plutonium platinum silicide (PuPt2Si2) in P4/nmm, no. 129 by PBEsol (remark: not the ground state) -> lattice constant a 4.179 Å, lattice constant c 9.782 Å, density 13.42 g/cm³, mean distance to the nearest neighbour 2.561 Å, shortest distance from Pu to its first shell of neighbours 3.171 Å, longest distance from Pu to its first shell of neighbours 3.262 Å
Fe2Ni3Cu in P4/mmm, +0.75% biaxial strain in the (110) plane by PBEsol -> lattice constant a 2.478 Å, lattice constant c 10.58 Å, density 8.977 g/cm³, mean distance to the nearest neighbour 2.462 Å, shortest distance from Ni to its first shell of neighbours 2.454 Å, longest distance from Ni to its first shell of neighbours 2.518 Å
Cu2ZnSnSSe3 in P1 by r2SCAN -> lattice constant a 5.624 Å, lattice constant b 5.629 Å, lattice constant c 6.876 Å, density 5.414 g/cm³, mean distance to the nearest neighbour 2.364 Å, shortest distance from Zn to its first shell of neighbours 2.349 Å
Ba-Mg-Ga-Sn compound Ba2Mg4GaSn3 in P-4m2, no. 115, uniaxial [001] strain of +1.5% by r2SCAN -> lattice constant a 4.804 Å, lattice constant c 12.38 Å, density 4.638 g/cm³, mean distance to the nearest neighbour 3.054 Å, shortest distance from Ga to its first shell of neighbours 2.888 Å, longest distance from Ga to its first shell of neighbours 2.888 Å